DFT results

Calculations on Cs2Ag2TiS4 (cesium silver titanium sulfide) (space group C222, No. 21) with HSE06 yield a lowest optical phonon at the zone centre (negative if imaginary) of 17.29 cm⁻¹.
With LDA, we obtain for Cd3SnTe4 (cadmium tin telluride) (space group I-42m, No. 121) a calculated smallest direct gap of 1.388 eV.
With LDA, we obtain for BaSbAsO6 (space group P312) (at 4 GPa) a volume of 13.7 Å³/atom.
Calculations on the Zr-Cu-Sn compound Zr2CuSn (space group P4/mmm, No. 123) with LAK yield a volume of 20.7 Å³/atom.
With HSE06, we obtain for Ba5P4 (space group Cmce) a calculated band gap of 1.59 eV.
Calculations on CaZn5O6 (calcium zinc oxide) (space group C222, No. 21) with r2SCAN yield an electron effective mass of 0.25 m_e.
With HSE06, we obtain for As1 Br1 Cl2 Zn3 (space group Pm, No. 6) a calculated band gap of 2.07 eV.
Calculations on ordered Mg0.75Cd0.25Te (space group P-43m, No. 215) (-0.5% [111] uniaxial strain) with PET-MAD-S 1.6 (machine-learned potential) yield a mean lattice thermal conductivity at 300 K of 7.008 W/(m K), a lattice thermal conductivity across the c axis at 300 K of 7.057 W/(m K), a lattice thermal conductivity along the c axis at 300 K of 6.910 W/(m K) and a mean lattice thermal conductivity at 300 K with a single isotope of each element of 7.206 W/(m K).
With r2SCAN, we obtain for lithium niobate-type zinc metagermanate (+1% [11-20] uniaxial strain) a mean transverse strain of -0.287 %.
With r2SCAN, we obtain for Ba2CuNiGe6 (barium copper nickel germanide) (space group Amm2, No. 38) (under 8 GPa) a longest distance from Ge to its first shell of neighbours of 2.665 Å and a change in volume of -8.783 %.
Calculations on N2 S1 Sb1 Ti4 (space group P-6m2, No. 187) with HSE06 yield a formation energy of -1.41 eV/atom.
With r2SCAN+D4, we obtain for Rb2Ca2SbBi (space group P4mm) a lowest optical phonon at the zone centre (negative if imaginary) of 45.83 cm⁻¹, a mean electronic relative permittivity of 5.728 and a long-wavelength refractive index (mean over directions) of 2.393.
With HSE06, we obtain for Ba2 In1 O6 P1 (space group Fm-3m, No. 225) (in the Ba2InSbO6 lattice) a calculated band gap of 0.59 eV.
Calculations on MgZn2O3 (magnesium zinc oxide) (space group Imm2, No. 44) with SevenNet-l3i5 (machine-learned potential) yield a formation energy of -1.83 eV/atom.
Calculations on AgLa2Y (space group P4mm) with TPSS (remark: doubtful: it includes the strain energy of another functional's geometry) yield a formation energy of -0.11 eV/atom.
With PET-OMat-S (machine-learned potential), we obtain for the Hf-Zr-Ga compound Hf2ZrGa3 (space group Cmmm, No. 65) a formation energy of -0.44 eV/atom.